DFT results

Al₅As₇Ga₃P (Pm, #6) / HLE17 / hole mass (harmonic mean over directions) 0.235 m_e
anti-K2NiF4-type Bi₂Ca₄O, +3% (100) biaxial strain / GGA-PBEsol / hole mass (harmonic mean over directions) 0.166 m_e / energy relative to the unstrained cell 13.59 meV/atom / mean in-plane stress, positive in tension 2.778 GPa
Hg₂SSe₃Zn₂ (P3m1, #156) / r2SCAN meta-GGA (remark: doubtful: the gap is so narrow that the bands may be inverted) / hole mass (harmonic mean over directions) 0.138 m_e
KNaThCl6 (Cm), on the lattice of KNaPuCl6 / GGA-PBEsol (remark: doubtful) / hole mass (harmonic mean over directions) 2.769 m_e
N₂O₅Zr₄ (I4cm, #108) / r2SCAN+D3(BJ)-ATM / hole mass (harmonic mean over directions) 1.701 m_e
yttrium scandium aluminum oxide (Y₂ScAlO₆) (R-3, #148) / GGA-PBEsol / hole mass (harmonic mean over directions) 0.974 m_e / shear modulus (Hill average) 79.84 GPa / Young's modulus (Hill average) 204.5 GPa / elastic constant C11 337.6 GPa / elastic constant C12 139.1 GPa
SbSe₂ (C2/m, #12), -2% (001) biaxial strain / rVV10 / hole mass (harmonic mean over directions) 0.232 m_e / energy relative to the unstrained cell 6.163 meV/atom / mean in-plane stress, positive in tension -1.703 GPa
BiCs₄Cu₂P (Amm2, #38) / GGA-PBEsol / hole mass (harmonic mean over directions) 1.050 m_e / median energy of the optical transitions 3.029 eV
RbIrS2 (P-3m1) / WC / hole mass (harmonic mean over directions) 0.918 m_e
O₈P₂RbTa (C2/m, #12), uniaxial ε_[001] = +1.5%, ε_⊥ = 0 / EV93 (remark: doubtful) / hole mass (harmonic mean over directions) 3.906 m_e
BCaNO₅ (P3₁21, #152) / r2SCAN meta-GGA / hole mass (harmonic mean over directions) 1.468 m_e
As₃Fe₄PSe₄ (P-1, #2), 50% unlike-species pairs, P-1 ordering / GGA-PBEsol / hole mass (harmonic mean over directions) 1.419 m_e / energy relative to the P1 order with 50% unlike pairs -1.632 meV/atom
4H-SiC (P63mc) / GGA-PBEsol / hole mass (harmonic mean over directions) 0.617 m_e [experimental value: hole mass 1 m_e (4H, density-of-states)]
InGaS3 (Cmc21), +1% uniaxial strain along [001], other dimensions held / rev-vdW-DF2 / hole mass (harmonic mean over directions) 0.775 m_e / energy relative to the unstrained cell 0.667 meV/atom / uniaxial stress, positive in tension 1.133 GPa
Al₇As₂PSb₄ (R3m, #160), pressurized to 2 GPa / mTASK / hole mass (harmonic mean over directions) 0.329 m_e
strontium bismuth oxide (SrBi₂O₄) (C2/m, #12), -1% (100) biaxial strain / rev-vdW-DF2 (remark: doubtful) / hole mass (harmonic mean over directions) 2.044 m_e